First-principles data

crystal & case & theory & remark & result \\
\hline
O vacancy with added Cl near the interface of orthorhombic HfO$_2$(100) on amorphous SiO$_2$ & 0.3 Å into the orthorhombic HfO2 from interface 1 & r²SCAN & one site in one model; includes a wider rearrangement of the stack; the same calculation in HSE06 missed its lab check & trap energy above the o-HfO$_2$ valence band maximum, +1/-1 transition 3.53 eV \\
an O vacancy near the interface of orthorhombic HfO2(100) on amorphous Al2O3 & 5.1 Å into the amorphous Al2O3 from interface 2, at a site bonded to 3 Al & TASK & one site in one model; a metastable level in HSE06; a lower structure may be missing; the same calculation in HSE06 missed its lab check & trap energy above the o-HfO$_2$ valence band maximum, +2/+1 transition 2.64 eV \\